First-principles data

r2SCAN meta-GGA gives the (100) surface of MgCd4Se2Te3 [I-4m2] (9.0 Å film) an IP of 5.61 eV.
PW91 gives a neutral vacancy on the O sublattice (site 3 of 6) in Hf₃ZrO₈ [Amm2] (vs. pure elements, 24 atoms/cell) (remark: doubtful: it includes the strain energy of another functional's geometry) a formation energy E_f of 6.04 eV.
optB88-vdW gives the (101) surface of BaCu2As2 [I4/mmm] (7.9 Å film) (remark: doubtful: it includes the strain energy of another functional's geometry) a γ_surf of 0.71 J m-2.
DFT (PBEsol) predicts that Fe₅Co₂Ni₃ [P2/m] has a density of states within about 0.4 eV of the Fermi energy of 1.046 states/eV per atom, a spin polarization near the Fermi level of -19.97 % and a maximum local spin moment of 2.476 Bohr magnetons.